Compound & Symmetry & Case & Theory & Remark & Slope of the formation energy with tensile biaxial strain in the (001) plane (charge +1, Fermi level at the valence band top, minimum over orientations) [meV/%] & Slope of the formation energy with tensile biaxial strain in the (001) plane (charge +1, Fermi level at the valence band top, maximum over orientations) [meV/%] & Slope of the formation energy with tensile strain under uniaxial stress along [110] (charge +1, Fermi level at the valence band top, minimum over orientations) [meV/%] & Slope of the formation energy with tensile strain under uniaxial stress along [110] (charge +1, Fermi level at the valence band top, maximum over orientations) [meV/%] \\
\hline
bixbyite In2O3 & Ia-3 & N on O's site next to Sn on In's site, in its lowest form at each charge & r²SCAN & the supercell may bias an open shell's anisotropy; not checked against measurements & -24 & 29 & -11 & 16 \\